{"compound": "Pb3BaI8", "space_group": "R-3m, no. 166", "method": "HSE06", "computed electronic band gap [eV]": 2.95}
{"compound": "Cs3BP2", "space_group": "Immm, no. 71", "method": "r2SCAN+rVV10", "computed electronic band gap [eV]": 1.83}
{"compound": "CaGeI4", "space_group": "C2/m, no. 12", "method": "G0W0 with spin-orbit coupling", "computed electronic band gap [eV]": 3.47}
{"compound": "Na2SO3", "space_group": "P-3, no. 147", "method": "HSE06", "computed electronic band gap [eV]": 6.45}